DFT results

Within a thermal average over PBEsol's bands (fitted to HSE06's, with spin-orbit coupling), WMoSe4 in Pm (carriers: electrons) is found to have an electron conductivity effective mass (HSE06) of 0.464 mₑ.